Calculated properties

Task: estimate the PET-OMat-S (machine-learned potential) result for TaTiMoAl8Ni in P3m1, no. 156.
Answer: VRH shear modulus G 73.75 GPa, Hill Young's modulus E_H 185.7 GPa, elastic constant C11 236.0 GPa, elastic constant C12 63.06 GPa, elastic constant C13 77.23 GPa and elastic constant C33 250.9 GPa

Task: estimate the r²SCAN result for a nanosheet of Ca2PbBr6.
Answer: ionization energy 7.4 eV

Task: estimate the r²SCAN result for InMnF3 in C2/m (remark: not the ground state).
Answer: atomic volume 17 Å³ per atom

Q: What does SCAN give for a neutral boron-on-gallium antisite defect (BGa) (site 1 of 3) in GaBAs2 in P3m1, no. 156 (48-atom cell, from the pure elements) (remark: doubtful: it includes the strain energy of another functional's geometry)?
A: The ΔE_f is 0.5 eV.